DFT results

We ran PBE+D3(BJ) on the ordered MgCl1.5Br0.5 (11-20) surface in P-6m2 (4.3 Å slab) (remark: doubtful: it includes the strain energy of another functional's geometry) and found that its E_surf is 0.1 J m⁻².
We ran DFT (r2SCAN) on the NiH (110) surface in Fm-3m (11.7 Å slab) and found that its work function φ is 4.4 eV.
We ran PET-OMAD-S (machine-learned potential) on ordered Al0.25In0.5Ga0.25N in Cm and found that its volume is 13 A^3/atom.
When a Sn_Ge center in MnTl2GeTe4 in I-42m (1/4 substitution) is calculated with DFT-PBE, the net μ_spin per cell is 0.000 μ_B and the largest local magnetic moment (spin contribution) is 4.720 μ_B.
When α-MgH2 in P4_2/mnm is calculated with DFT (r2SCAN), the second-order elastic constant C44 is 41.22 GPa, the Poisson's ratio (Hill) is 0.212, the isotropic aggregate VP is 8.491 km/s, the shear sound speed (polycrystalline) is 5.132 km/s and the elastic Debye temperature θD is 784.7 K.
When the SnTi3 (111) surface in Pm-3m (9.6 Å slab) is calculated with DFT-PBE, the average DOS within approximately ±0.2 eV of the Fermi level is 1.465 states/eV per atom.
We ran PBE+D3(BJ) on a Si_Ga center (next to 1 Ga and 3 Te) in ordered GaTe0.5Se0.5 in P-6m2 (1/16 substitution) and found that its a-axis length is 3.935 Å, its lattice constant c is 16.26 Å, its average distance from the impurity site to the 4 nearest atoms is 2.551 Å and its relative change in volume per atom is -0.832 %.
We ran PET-MAD-S 1.6 (machine-learned potential) on SnSi5C6 in P3m1 and found that its second-order elastic constant C44 is 125.6 GPa.